Calculated properties

r2SCAN+D3(BJ) run on monoclinic ordered GaTe0.5Se0.5 [C2/m], 2D sheet, 2-layer slab finished: mean nearest-neighbour distance = 2.489 Å, geometric thickness (center to center of the outermost atoms) = 13.40 Å, mean spacing of neighbouring layers = 8.376 Å
HSE06@PBE run on orthorhombic Ta2O5 (tantalum pentoxide) [Cmmm], neutral oxygen self-interstitial, 28-atom host supercell finished: calculated widest band gap in the vicinity of the Fermi level = 4.055 eV, calculated energy gap between occupied and unoccupied states = 4.055 eV [experiment: undoped Ta2O5 (phase not stated): band gap 3.85 eV (crystalline)]